Compound	System	Functional	Remark	Result
Si	defect pair of a substitutional Au dopant and a Li interstitial, charge -1, spin 1/2, about C1 symmetry, nucleus: Au with 4 Si at 2.35 to 2.44 Å and 1 Li at 2.44 Å, part of the defect, 2.44 Å from the atom with the most spin	DD-PBE0 on HSE06 geometries	-	integrated spin magnetization in the atom's Voronoi volume 0.176 electrons
metal-ferroelectric-metal stack of (001)-oriented P4mm PbZr0.5Ti0.5O3 and Ir(001) electrodes at zero bias	16 cation planes thick, ending in (Zr,Ti)O2 below and PbO above, ordered alloy, fcc Ir strained to fit the film, abrupt single-domain model, polarized away from the top interface	RPBE on r2SCAN+rVV10 geometries	the same calculation in HSE06 missed its lab check; a band edge is near the Fermi level in r2SCAN+rVV10, so carriers may spill into the film	electron injection barrier at the electrode from which the polarization points away 1.30 eV; n-type Schottky barrier with polarisation pointing towards the interface 0.12 eV; Schottky barrier for holes ΦBp (P away from the contact) 1.21 eV; φBp at the interface where P points from the film into the electrode 2.39 eV
alpha-Al2O3	defect pair of Al-site Hf and a vacancy on the Al sublattice, charge -1, spin 1/2, about C1 symmetry, nucleus: Al with 6 O at 1.83 to 1.96 Å, 1.87 Å from the atom with the most spin	DD-PBE0 on HSE06 geometries	the isotropic part lacks core polarization	a_iso(²⁷Al) -24.7 MHz; b(²⁷Al) = (A∥ − A_iso)/2 1.30 MHz
encounter complex in the gas-phase protolytic reaction of Ta(CH3)3(OH)Cl with H2O yielding Ta(CH3)3(OH)2 and HCl	S = 0	ωB97X-D3(BJ)	-	H–Cl separation for the bond created by the reaction 3.13 Å; Mayer bond order of the H–Cl bond formed in the reaction 0.00
reaction HCOOH* → HCO* + OH* on Ru(0001) precovered with 2.9 tmm per nm²	1.02 nm² cell, tmm: trimethylenemethane	harmonic transition-state theory on optB88-vdW//rev-vdW-DF2	the same calculation in rev-vdW-DF2 missed its lab check on clean surfaces' barriers; any barrier to entering the layer is left out	log10 of the reactive sticking probability at 300 °C, assuming no blocking by the layer -1.9
Si0.5Ge0.5(100), with OH on each dimer's Si and H on its Ge, on alternate sides of the row	etch step (*GeH)(*Si)2Si(OH) + HF(g) + H2O(g) → (*GeH)(*Si)2SiF + H2O(g) + H2O(g) (HF replacing OH, with H2O as the proton's relay), at the Si that starts bonded to O at 1.66, Si at 2.35, Si at 2.36 and Ge at 2.47 Å, whose 1.66 Å bond breaks, 1.22 nm² cell	HSE06-D3(BJ)//r2SCAN+rVV10 with a ωB97M-V cluster correction	not checked against measurements; one random arrangement of the alloy	pre-reaction coadsorption energy of the two molecules (negative values indicate binding) -1.24 eV; reaction energy ΔEr (free reactants → free products) -0.38 eV; reaction energy before product desorption (relative to isolated reactants) -1.23 eV; energy to remove the two co-adsorbed product molecules to the gas phase 0.85 eV
Mn diffusion along the Σ17 (410)[001] symmetric tilt grain boundary in fcc Cu	-	GGA-PBEsol	the same calculation in r2SCAN missed its lab check	vacancy-mediated migration barrier of substitutional Mn on Cu sites along [001], as an Mn–vacancy pair 0.91 eV; vacancy-mediated migration barrier of substitutional Mn on Cu sites along [1-40], as an Mn–vacancy pair 1.41 eV
hydrogen interstitial (H_i) in a-In-Ga-Mg-O with In:Ga:Mg = 1:1:1	charge -1, H coordinated by 2 Mg (1.91 Å, 1.92 Å), nearest-neighbour O of H at 2.68 Å	r²SCAN	a learned potential made the glass; this method's wavenumbers just missed their lab check	highest harmonic vibrational frequency of H 1131 1/cm; net Bader charge of H -0.76 e
amorphous GaZnO_x (Ga/Zn = 1/2)	Zn atom (neighbours O at 1.91, 1.97 and 2.03 Å; H at 1.66 Å; nearest metal Zn at 2.83 Å; 1.66 Å from the defect) at an O vacancy holding one H (charge +1; as H on metal; the missing O was bonded to 4 Zn; nearest metals Zn at 1.7 Å, Zn at 1.9 Å, Zn at 2.1 Å, Zn at 2.4 Å and Zn at 3.4 Å)	LAK on r2SCAN geometries	such values missed their lab check; a learned potential made the glass; the sign means little, as η is near 1	⁶⁷Zn quadrupolar coupling constant C_Q 15.7 MHz; EFG asymmetry parameter η 0.92
self-standing graphene sheet	one impact of a neutral 50 eV Ar atom, normal incidence, impact line 0.76 Å from one top C atom and 0.86 Å from another top C atom, slab at 0 K	r2SCAN molecular dynamics	not checked against measurements; one trajectory, not a mean	kinetic energy of the transmitted Ar 8.47 eV; share of its energy that the transmitted Ar keeps 16.9 %; exit angle of the transmitted Ar (from the normal) 13 degrees; scattering angle of the transmitted Ar (from its incident direction) 13 degrees
bare (110)-oriented RuAl surface	ordered monolayer of the carboxylic acid C12H22O2 (R-COOH → RCOO* + ½ H2, R = undec-10-enyl)	r2SCAN+rVV10 on rev-vdW-DF2 geometries	this kind of calculation missed its lab check; r2SCAN+rVV10's magnetism here may be an artefact	surface density that minimises the energy per adsorbed molecule (3.19, 3.99 and 5.32 compared) 5.32 molecules/nm²
crystalline AlSb (F-43m) containing 6.25 Te_Sb impurities per hundred Sb sites (1.1×10²¹ cm⁻³)	periodic impurity array (q = 0), undoped r2SCAN+rVV10 latt. params., w/o SOC	HSE06 on r2SCAN geometries	not checked against measurements	number of conduction-band electrons per donor 1; calculated energy gap of the pure host crystal 1.738 eV